Simulation summary

With DFT-r2SCAN, we obtain for the Zr2Zn3Al (10-11) surface (R-3m, No. 166) a surface energy of 1.75 J/m².
Calculations on Ti12Ga8N3F (R32, No. 155) (treated as non-magnetic) with DFT-r2SCAN yield a formation energy of -1.02 eV per atom.
Calculations on the Zr4SiC2 (0001) surface (P6_3/mmc, No. 194) with DFT-r2SCAN (remark: on (0001), with the saddle 0.73 eV below the gas) yield a barrier to splitting gaseous NH3 in r2SCAN of 0.00 eV.
With DFT-r2SCAN, we obtain for PbS2 (I4/mcm, No. 140) a formation energy of -0.40 eV per atom.
With DFT-r2SCAN, we obtain for TaW3BeB3 (Pmm2, No. 25) a net magnetic moment of 0.00 μB per atom.
Calculations on neutral Va_{Se} in Ga2SiSe (I-42d, No. 122) (Se-rich regime) with r²SCAN+rVV10 yield a formation energy of 3.74 eV.
With r²SCAN+U, we obtain for CrAsO4 (I4_1md, No. 109) a largest atomic moment of 2.36 μB and a lead of parallel spins over the best other order of -13 meV per magnetic atom.
With DFT-r2SCAN, we obtain for K3SnO3(NH2) (P-1, No. 2) a depth of the self-trapped hole's level of 2.58 eV and a hole self-trapping energy of 0.951 eV.
With DFT-r2SCAN, we obtain for Co23Rh24PdAs24 (Pm, No. 6) a bulk modulus of 200 GPa.
Calculations on ordered Ba0.875Ca0.125PtTeO6 (P312, No. 149) with r²SCANh yield a calculated band gap of 3.64 eV.
Calculations on the ordered Ga0.75Al0.25Sb (210) surface (P-43m, No. 215) with r²SCAN+rVV10 yield a surface energy of 0.86 J/m².
With the study of adsorption in HSE06+D4 (starting from r²SCAN's structures), we obtain for the CuAu-I ordered In0.5Ga0.5As (112) surface (P-4m2, No. 115) an adsorption energy of O by HSE06+D4 of 1.01 eV, an adsorption energy of S by HSE06+D4 of -0.08 eV and an adsorption energy of O less that of S by HSE06+D4 of 1.091 eV.
With r²SCAN+rVV10, we obtain for NbNiTe5 (Cmcm, No. 63) a formation energy of -0.38 eV per atom.
With HSEsol, we obtain for MoAl31Sb8As24 (Cm, No. 8) (remark: the magnetic order is undecided) a largest atomic moment of 1.87 μB and a magnetisation of 0.02 T.
Calculations on FeCo4Ga5 (R-3m, No. 166) with DFT-r2SCAN yield a net magnetic moment of 0.00 μB per atom.
With DFT-r2SCAN, we obtain for Mn3Co3Ga2 (Pmmm) a bulk modulus of 104 GPa.
With DFT-r2SCAN, we obtain for Sr7MgRu8F48 (P1, No. 1) a volume of 13.3 Å³ per atom.
Calculations on Ta_{Si} in tetragonal SiS2 with r²SCAN, against HSE06's band edges yield a defect's donor level, below the conduction-band bottom of 2.16 eV, a defect's acceptor level, above the valence-band top of 3.44 eV and a defect's deepest level, from the nearer band edge of 2.05 eV.
Calculations on the SrAl2Si2 (10-12) surface (P-3m1, No. 164) with DFT-r2SCAN yield a surface energy of 0.84 J/m².
Calculations on Ag2SiS3 (P21/c) with r²SCAN+rVV10 yield a formation energy of -0.46 eV per atom.
Calculations on Cs8K8Pb15OsCl48 (P1, No. 1) with DFT-r2SCAN yield a formation energy of -1.69 eV per atom.
Calculations on the Ca2PbO4 (111) surface (Pbam, No. 55) with DFT-r2SCAN yield an ionization potential of 5.35 eV.
With DFT-HSE06, we obtain for BaMgP2O7 (P2_1/c, No. 14) a calculated least direct gap of 7.29 eV and a calculated band gap with spin-orbit coupling of 7.29 eV.
Calculations on CsGaO2 (I-42d, No. 122) with DFT-HSE06 yield a calculated least direct gap of 4.90 eV and a calculated band gap with spin-orbit coupling of 4.88 eV.
With DFT-r2SCAN, we obtain for BiInSe3 (R3m, No. 160) a formation energy of -0.55 eV per atom.
With DFT-r2SCAN, we obtain for Y4BeBr5 (C2/m, No. 12) a mean surface energy of the equilibrium shape of 0.23 J/m², a share of the equilibrium shape on its main form of face of 52 %, a flatness of the equilibrium shape of 1.425, an elongation of the equilibrium shape of 3.04, a sphericity of the equilibrium shape of 0.69 and a formation energy of a 5 nm particle of -1.417 eV per atom.
Calculations on ordered Mg0.25Hg0.5Cd0.25Se (I-42m, No. 121) with r²SCAN+rVV10 yield a calculated band gap of 0.64 eV.
With r²SCAN+rVV10, we obtain for neutral Va_{Te} in TlSe-type In0.5Ga0.5Te a change of the net moment by a vacancy of 0.00 μB.
Calculations on the TiAg3 (021) surface (Pmmn, No. 59) with DFT-r2SCAN yield a surface energy of 1.18 J/m².
With G0W0@r²SCAN (with r²SCAN's spin-orbit coupling added), we obtain for PbLa2Te4 (I-42d, No. 122) a calculated least direct gap by G0W0 with spin-orbit coupling of 1.42 eV and a calculated excess of the least direct gap over the band gap by G0W0 with spin-orbit coupling of 0.00 eV.
Calculations on the PbCu2S2 (010) surface (Pnma, No. 62) with r²SCAN+rVV10 yield a surface energy of 0.58 J/m².
Calculations on the Zr2Ag3 (001) surface (P4/nmm, No. 129) with r²SCAN+rVV10 yield a work function of 4.47 eV.